Computed values

Within r2SCAN+rVV10, O3Se (space group Ama2) is found to have a mass density of 3.72 g cm⁻³, an energy above the lowest-energy combination of other phases of 190 meV atom⁻¹ and a cohesive energy Ec of 3.20 eV per atom. When O3Se (tetragonal, P-421c) is measured, the density is 3.44 g/cm³ (298 K).
Within rev-vdW-DF2, Sn5Te6 (space group R-3m) is found to have a mass density of 6.37 g cm⁻³, an energy above the lowest-energy combination of other phases of 15 meV atom⁻¹ and a total DOS at the Fermi energy of 0.59 per eV per atom.